First-principles data

Compound; Case; Method; Vertical displacement of TiO at 110.12 fs [Å]; Vertical displacement of TiO at 149.42 fs [Å]; Vertical displacement of TiO at 197.08 fs [Å]
initially bare TiN(100), then modified (N replaced by O: 8.4 per nm²); recoil ejection of TiO from the surface, kick along the outward normal to the group TiO as a whole with ligands that it shared with its neighbours, which has 2 Ti-N, 2 Ti-O and 4 O-Ti bonds to the surface and whose Ti lies 0.36 Å below the highest atom, 0.71 nm² cell at 0 K, one trajectory after a recoil of 10.32 eV; r²SCAN molecular dynamics; 3.51; 4.02; 4.51